- CsAlSi in P63/mmc: GGA-PBEsol (remark: without LO-TO splitting) highest optical phonon frequency at Γ 432 cm^-1
- Sb3Se2 in I4/mmm: rVV10 (remark: without LO-TO splitting) highest optical phonon frequency at Γ 112 cm^-1
- Ga3BNP3 in Cm: MACE-MPA-0 (machine-learned potential) (remark: without LO-TO splitting) highest optical phonon frequency at Γ 599 cm^-1
- TaO (tantalum monoxide) in R-3m: rev-vdW-DF2 (remark: without LO-TO splitting) highest optical phonon frequency at Γ 326 cm^-1